| Crystal | Space group | Functional | Rigidity modulus [GPa] | Young's modulus (Y) [GPa] |
|---|---|---|---|---|
| gadolinium yttrium oxide Gd3Y13O23 | No. 1 | r²SCAN | 62 | 161 |